DFT results

| Crystal | System | Functional | Remark | Result |
|---|---|---|---|---|
| a-SiO2 with 4.1 OH/nm² | reaction O-Si(OMe)3* + H2O → O-Si(OH)(OMe)2* + MeOH (co-reactant's ligand exchange; following O-H* + Si(OMe)4 → O-Si(OMe)3* + MeOH; the grafted Si is bonded to one O of the surface), cell cross-section 1.45 nm² parallel to the surface | r2SCAN+rVV10 | not checked against measurements; one patch of a glass that a learned potential made | energy of adsorption before reaction, with negative values for bound states -0.51 eV; ΔE_rxn from the separated reactants to the separated products 0.23 eV; best-site reaction energy including product desorption, from separated reactants to separated products (best of the sites found) -0.02 eV; reaction energy from separated reactants to adsorbed products, before desorption -0.14 eV; E_des (product) 0.37 eV |
| H-terminated Si(100)-(2×1) with one H per dimer atom | reaction Si-H* + Ta(NMe2)5 → Si-NMe2* + TaH(NMe2)4 (ligand's swap with surface hydrogen), calculated in a cell of 1.18 square nanometers | rev-vdW-DF2//r2SCAN+rVV10 | not checked against measurements | energy change on reactant adsorption (adsorbed minus separated) -0.80 eV; ΔE_rxn (separated reactants → separated products) 0.06 eV; reaction energy from isolated reactants to adsorbed products (before desorption) 0.11 eV; energy cost of releasing the product molecule from the surface into the gas phase -0.05 eV |